Mg4Te3Se (P-4m2)
functional: r2SCAN+rVV10
average Mg vibrational frequency ω_av: 232 1/cm
average Te vibrational frequency ω_av: 95 1/cm
average Se vibrational frequency ω_av: 127 1/cm

metanatrolite (Na2Al2Si3O10) (C2)
functional: DFT (r2SCAN)
ε_∞: 2.39
ionic dielectric constant: 5.17
refraction index: 1.55
n_max − n_min: 0.010
below-bandgap Fresnel reflectance: 0.046
electronic polarizability α_e: 16.1 Å³ per formula unit

Ca3IrO6 (calcium iridium oxide) (P21/c)
functional: DFT (r2SCAN)
root-mean-square displacement of Ca along one axis at 298 K: 0.087 Å
root-mean-square displacement of Ir along one axis at 298 K: 0.057 Å
root-mean-square displacement of O along one axis at 298 K: 0.092 Å

Yb-Fe-Al compound YbFe4Al8 (I4/mmm)
functional: DFT (r2SCAN)
pressure coefficient dω/dp of the highest optical phonon: 5.8 cm-1/GPa
mode gamma of the highest-energy phonon: 1.63
min. Grüneisen γ (modes ≥ 50 cm-1): 0.85
bulk modulus: 110 GPa